orthorhombic In2AlBSb4 [Amm2]
functional: PBEsol
lowest optical-branch frequency at the BZ center (negative for an imaginary mode): 32.61 1/cm

cubic CaAlF6 [Fm-3m], uniaxial strain ∥ [111]: +1.5%
functional: vdW-DF-cx
lowest optical-branch frequency at the BZ center (negative for an imaginary mode): -47.14 1/cm

monoclinic Na2MgZrSe4 [P2/m], (010)-plane biaxial strain: +1%, cell clamped out of plane
functional: PBEsol
lowest optical-branch frequency at the BZ center (negative for an imaginary mode): 46.16 1/cm

hexagonal FeIn2Si [P63/mmc]
functional: HSE06
remark: doubtful: it relaxed to a cell whose proportions differ from the given one's by over 8%
lowest optical-branch frequency at the BZ center (negative for an imaginary mode): -363.2 1/cm

stannite Cu2CdGeS4
functional: PET-OMAD-S (machine-learned potential)
lowest optical-branch frequency at the BZ center (negative for an imaginary mode): 61.12 1/cm
average lattice thermal conductivity at 300 K: 5.190 W/mK
in-plane (⊥ c) lattice thermal conductivity at 300 K: 5.580 W/mK
c-axis lattice thermal conductivity at 300 K: 4.409 W/mK
average κL at 300 K (isotopically pure): 5.290 W/mK

trigonal PtVTe3S [P3m1]
functional: r2SCAN+D3(BJ)
lowest optical-branch frequency at the BZ center (negative for an imaginary mode): 33.87 1/cm

wurtz-stannite MgCu2SiS4, under biaxial strain of -3.6% in the (010) plane
functional: PBEsol
lowest optical-branch frequency at the BZ center (negative for an imaginary mode): 50.40 1/cm
average ε∞: 7.032
directionally averaged long-wavelength refractive index: 2.652

RbInC2O6 [R-3]
functional: HSE06
lowest optical-branch frequency at the BZ center (negative for an imaginary mode): 73.88 1/cm

tetragonal La2Ni4ZnGe3 [P-4m2]
functional: PBEsol
lowest optical-branch frequency at the BZ center (negative for an imaginary mode): 63.90 1/cm

Hf4Mo [R-3m]
functional: PBEsol
lowest optical-branch frequency at the BZ center (negative for an imaginary mode): 75.04 1/cm
300 K lattice-scattering resistivity in the basal plane: 48.98 micro-ohm cm
phonon-induced electrical resistivity in the c direction at 300 K: 42.70 micro-ohm cm
electron-phonon coupling constant λ: 0.624
electron mean free path at 300 K: 3.667 nm

monoclinic KRbTl2O2 [Cm], under biaxial strain of -1.6% in the (010) plane
functional: r2SCAN
lowest optical-branch frequency at the BZ center (negative for an imaginary mode): 52.83 1/cm
average ε∞: 4.601
directionally averaged long-wavelength refractive index: 2.145

orthorhombic GeSi5 [Imm2]
functional: r2SCAN
lowest optical-branch frequency at the BZ center (negative for an imaginary mode): 127.4 1/cm
average lattice thermal conductivity at 300 K: 63.98 W/mK
average κL at 300 K (isotopically pure): 70.89 W/mK

monoclinic TeI3 [Cm]
functional: rVV10
lowest optical-branch frequency at the BZ center (negative for an imaginary mode): 21.71 1/cm

monoclinic Hg2Al [P21/m], keeping the Ag2Al lattice
functional: PBEsol
lowest optical-branch frequency at the BZ center (negative for an imaginary mode): 38.74 1/cm

hexagonal GaGe5 [P-6m2]
functional: PBEsol
lowest optical-branch frequency at the BZ center (negative for an imaginary mode): -33.85 1/cm

Ag2SiSe3 [P21/c], -1.2% uniaxial strain along [010]
functional: PBEsol
lowest optical-branch frequency at the BZ center (negative for an imaginary mode): 28.53 1/cm